Crystal, System, Method, Mean bond distance of the stretching bonds [Å]
hydroxylated (101) face of α-cristobalite SiO2 with 4.9 OH nm⁻² present as single silanols, "band of the symmetric C-H stretch of CH3 bonded to N (6 modes per cell) at the reacting site before the step O-Mo(NMe2)3* → O-MoH(NMe2)2* + MeN=CH2 (earlier: Mo(NMe2)4 binds at O-H and loses NMe2 as HNMe2), supercell cross-section 1.6 nm²", DFT (PBEsol), 1.109